Cs2CaCu2Cl6 (space group C2/m, monoclinic)
functional: r2SCAN+rVV10
electrons per atom (filled shells, Cs 5p): 6.0
band centre from the valence band top (filled shells, Cs 5p): -8.08 eV
electrons per atom (filled shells, Cu 3d): 9.8
band centre from the valence band top (filled shells, Cu 3d): -0.81 eV
electrons per atom (filled shells, Cl 3p): 5.7
band centre from the valence band top (filled shells, Cl 3p): -3.56 eV

Fe3Pt (space group Fm-3m)
functional: r²SCAN
mean Bader charge (Fe): 0.43 e
mean Bader charge (Pt): -1.30 e

RbAuCl2 (space group P6_3/mmc, hexagonal)
functional: r2SCAN+rVV10
energy above hull: 137 meV/atom
cohesive energy: 3.04 eV/atom
density: 3.56 g/cm³
formation energy with spin-orbit coupling: -1.204 eV/atom

TiNb3O6 (space group R-3)
functional: r2SCAN+U
shear modulus: 79.1 GPa
Young's modulus: 204 GPa
Poisson ratio: 0.29
density: 5.36 g/cm³
hydrostatic bulk modulus: 164 GPa
universal anisotropy index: 0.72

Y2Rh3Si5 (space group Ibam)
functional: r²SCAN
electrons per atom (filled shells, Y 4d): 2.2
band centre from the Fermi level (filled shells, Y 4d): -2.90 eV
electrons per atom (filled shells, Rh 4d): 8.4
band centre from the Fermi level (filled shells, Rh 4d): -3.48 eV
electrons per atom (filled shells, Si 3p): 2.8
band centre from the Fermi level (filled shells, Si 3p): -4.01 eV

La2Ni3ZnGa4 (space group P-4m2, tetragonal)
functional: r²SCAN
remark: metallic, and in good metals electrons carry most of the heat
bulk over shear modulus: 4.11
longitudinal sound speed: 4.23 km/s
transverse sound speed: 1.81 km/s
mean sound speed: 2.05 km/s
Debye temperature: 233 K
minimum lattice thermal conductivity: 0.64 W/(m K)

Cs3TlV2O8 (space group P-3m1, trigonal)
functional: r²SCAN
distance to the next valence band: 0.00 eV

BaPdAg2In4 (space group R-3m)
functional: r²SCAN
bulk modulus: 55 GPa